Simulation summary

Within PBEsol on HSE06 geometries, substitutional B on the Si site paired with substitutional C on the O site in α-quartz SiO2 (space group P3_221, trigonal) (charge 0, spin 1/2, about C1 symmetry, nucleus: O with 2 Si at 1.61 to 1.63 Å, 2.93 Å from the atom with the most spin) is found to have an isotropic ¹⁷O hyperfine coupling a of -11.3 MHz, an axial ¹⁷O hyperfine coupling b (A∥ = a + 2b) of -1.87 MHz, a quadrupole coupling eQVzz/h of ¹⁷O of -5.38 MHz and a net spin on the atom (in its Voronoi cell) of 0.014 electrons.
F on O's site next to interstitial H in α-Al2O3 (space group R-3c) (charge +1, spin 1/2, about C1 symmetry, nucleus: O with 4 Al at 1.86 to 1.99 Å and 1 H at 1.99 Å, 1.99 Å from the atom with the most spin) was studied in PBEsol on HSE06 geometries (remark: this charge is never the stable one), where its isotropic ¹⁷O hyperfine coupling a equals -49.3 MHz, its axial ¹⁷O hyperfine coupling b (A∥ = a + 2b) equals -12.9 MHz, its quadrupole coupling eQVzz/h of ¹⁷O equals 2.15 MHz and its net spin on the atom (in its Voronoi cell) equals 0.075 electrons.